We ran HSE06 on half-Heusler ZrNiGe [F-43m] and found that its bulk modulus is 152 GPa. We ran PBEsol on AuCu5Pt4Ba2 [Cmmm] and found that its bulk modulus is 120 GPa. When PtCoNiCu3 [Cm] is calculated with MACE-MPA-0 (machine-learned potential), the bulk modulus is 169 GPa. We ran r²SCAN on Cu3CaSi3GeO12 [R-3] and found that its bulk modulus is 265 GPa. When PtNiSr6 [P312] is calculated with SevenNet-l3i5 (machine-learned potential), the bulk modulus is 15 GPa. When ZnSrO2 [R-3m] is calculated with MACE-MPA-0+D3(BJ) (machine-learned potential), the bulk modulus is 63 GPa. When Zr6MnSi2 [P-62m] is calculated with PET-OMat-S (machine-learned potential), the bulk modulus is 112 GPa. When Ta2HfSi2 [P4/mbm] is calculated with PET-MAD-S 1.6 (machine-learned potential), the bulk modulus is 165 GPa. We ran PBEsol on PtNb4 [Fmmm] and found that its bulk modulus is 203 GPa. We ran MACE-MPA-0 (machine-learned potential) on A15 PtTa3 and found that its bulk modulus is 305 GPa. We ran r²SCAN on RhIrPt2 [F222] and found that its bulk modulus is 302 GPa. We ran MACE-MPA-0 (machine-learned potential) on ReSrO3 [C2/m] and found that its bulk modulus is 77 GPa. When SiGe2 [C2221] is calculated with Tersoff (force field), the bulk modulus is 34 GPa. When Ru4Ca4B3C [I4mm] is calculated with PBEsol (remark: doubtful), the bulk modulus is 44 GPa. We ran EAM (force field) on AlAg6 [R-3] and found that its bulk modulus is 99 GPa. We ran HSE06 on Cu5Sc [F-43m] and found that its bulk modulus is 113 GPa. When Ga2Rh3S2 [R-3m] is calculated with PBEsol, the bulk modulus is 130 GPa. We ran r²SCAN on PbHgTe2 [P4/mmm] and found that its bulk modulus is 43 GPa. We ran PET-OMat-S (machine-learned potential) on Al2Pt3Ca [P6/mmm] and found that its bulk modulus is 129 GPa. We ran HSE06 on AuV4C3 [P63/mmc] and found that its bulk modulus is 255 GPa. When NbTaLi6O8 [Pm] is calculated with SevenNet-l3i5 (machine-learned potential), the bulk modulus is 58 GPa. When GaAgPd2 [P4/mmm] is calculated with PET-OMat-S (machine-learned potential), the bulk modulus is 122 GPa. When HgPb2O2Cl2 [C2/m] is calculated with r²SCAN, the bulk modulus is 31 GPa. When SnHgLa4Mg2 [Pmmm] is calculated with HSE06, the bulk modulus is 44 GPa.